First-principles data

CoCr2Se3S (space group Cm)
functional: r2SCAN
net magnetization: 0.00 μ_B/atom

Li3Mg2NpO6 (space group C2/m)
functional: r2SCAN
electron effective mass: 9.00 m₀